Calculated properties

* Zr₂CuIn₅ (I4/mmm): PBE formation enthalpy -0.20 eV atom⁻¹
* K2SiSe3 (C2/m): r2SCAN+rVV10 formation enthalpy -1.13 eV atom⁻¹
* PbPt₂I₆ (P1̄): r2SCAN+rVV10 formation enthalpy -0.26 eV atom⁻¹
* CsCo₂Se₂ (I4/mmm): r2SCAN formation enthalpy -0.61 eV atom⁻¹
* Rb₂KAu₇ (P3m1): r2SCAN formation enthalpy -0.27 eV atom⁻¹
* 4H-CdI₂: HSEsol formation enthalpy -0.69 eV atom⁻¹; vs experiment: CdI2 (phase not stated): formation enthalpy -48.83 kcal/mol (from solid iodine)
* Na₄(BO₃)Cl (R3m): PBE formation enthalpy -1.80 eV atom⁻¹
* CeNiZn (P6̄2m): r2SCAN formation enthalpy -0.37 eV atom⁻¹
* Li2MgZnAs2 (I-42d): r2SCAN formation enthalpy -0.75 eV atom⁻¹
* LiZn₂AlS₄ (P4̄2m): r2SCAN formation enthalpy -1.21 eV atom⁻¹
* BaAu₂O₄ (I4₁/a): PBE formation enthalpy -1.08 eV atom⁻¹
* Na₂AuAs (P4₁): r2SCAN formation enthalpy -0.49 eV atom⁻¹
* NaLi(HSO₄)₂ (P1): r2SCAN+rVV10 formation enthalpy -1.64 eV atom⁻¹
* body-centered cubic Tc: r2SCAN formation enthalpy 0.23 eV atom⁻¹
* RbCrCl₄ (P4/mmm): r2SCAN+U formation enthalpy -1.57 eV atom⁻¹
* Mg₂(PO₄)(OH) (P1̄): PBE formation enthalpy -2.37 eV atom⁻¹